{"compound": "Ag2InGaO4", "space_group": "P2/m", "method": "hybrid DFT (HSE06)", "calculated direct band gap [eV]": 1.78}
{"compound": "Ca2GeS4", "space_group": "Pnma", "method": "hybrid DFT (HSE06)", "calculated direct band gap [eV]": 3.75, "calculated E_gap with SO coupling [eV]": 3.68}